DFT results

HSE06 on r2SCAN+rVV10 geometries run on vacancy-compensated Co-doped Hf0.5Zr0.5O2 in the antipolar Pbca structure, 9.38% Co on cation sites, 4.69% V_O on O sites, 0 GPa, Zr15Hf14Co3O61 quasirandom supercell, single configuration (remark: not checked against measurements) finished: theoretical bandgap energy (counting any defect levels) = 4.25 eV
r2SCAN+rVV10 run on amorphous Si40O40N18C10H14 cell representing SiOCN with 11 at.% H, reaction Si-N + H2 → Si-H + H-N of one molecule with one Si-N bond, at one 1.74 Å bond picked for a low transition state, with the attacked Si bonded to 1 O, 1 N and 2 C, and the leaving N to 1 H and 2 Si at angles of 113° and 121° to the bond, with the molecule beside it, before it reacts (remark: the glass is a bond-switching model) finished: Bader atomic charge Q of the attacked silicon centre = 2.99 e, Bader charge on the leaving N atom = -1.97 e, Bader charge on the attacking H atom of the molecule = 0.00 e, transferred-H Bader charge = 0.00 e
PBEsol ΔSCF on r2SCAN+rVV10 geometries run on silicon (100) surface in the 2×1 reconstruction with one hydrogen atom bonded to each dimer atom, C atom (in C10H14IrO4; bonded to H and 2 C; one of 2 alike) of the adsorbed product of the step Si-H* + Ir(acac)3 → Si-Ir(acac)2* + Hacac, θ = 0.85 nm⁻² (remark: not checked against measurements; the product may have lower forms) finished: core-level C 1s binding-energy shift (relative to C bonded to H and 2 C in gaseous Ir(acac)3) = -0.19 eV
rev-vdW-DF2 run on B-doped ferromagnetic Co(0001) (one Co site substituted, 4.0 Å below the surface) (remark: this method missed its lab check on pure metals) finished: substitution energy of B for Co (B referenced to gas-phase BH3 minus 3/2 H2, Co to ferromagnetic bulk Co) = -0.15 eV
a mean-field microkinetic model on RPBE//rev-vdW-DF2 (worse than guessing on published processes) run on thermal ALD of Rh on Rh(111) from Rh(acac)(cod), then (CH3)3CNH2, doses: 10 Pa for 2 s then 100 Pa for 10 s, with 5 s purges, acac: acetylacetonate, cod: 1,5-cyclooctadiene (remark: this model missed its lab check; the model has no sink for the precursor's carbon, so any that stays limits growth; no growth of Rh, with solid C favoured; that may be false, as this functional puts deposition too far uphill) finished: net growth per cycle (GPC) of Rh at 400 °C = 0.00 atoms/nm²
optB88-vdW//r2SCAN+rVV10 run on clean (0001) facet of Ru, reaction Al(iBu)3 → C12H26Al* + H* (by C-H scission; Al(iBu)3 = triisobutylaluminium), lateral cell area: 1.57 nm² (remark: r2SCAN+rVV10 missed its lab check on barriers; a lower path may exist) finished: barrier height measured from the adsorbed state = 0.54 eV, apparent activation energy relative to the separated reactants = -2.07 eV
HSE06 on r2SCAN geometries run on amorphous In-Ga-Zn oxide (In:Ga:Zn = 3:1:2), O atom (bonded to 1 In, 1 Ga and 2 Zn; 2.86 Å from the defect) at an O vacancy (charge 0; the missing O was bonded to 1 In, 1 Ga and 2 Zn; nearest metals Ga at 1.8 Å, Zn at 1.9 Å, Zn at 2.4 Å, In at 2.5 Å and In at 3.4 Å) (remark: such values missed their lab check; a learned potential made the glass) finished: ¹⁷O C_Q = -3.05 MHz
HSE06//r2SCAN+rVV10 run on rearranged form of amorphous SiO2 with F, lateral cell area of 1.45 nm² (remark: one patch of a glass that a learned potential made) finished: valence-band maximum (VBM) of the upper half-slab on the absolute vacuum scale = -10.05 eV, E_LUMO − E_vac for the upper half of the slab = -1.92 eV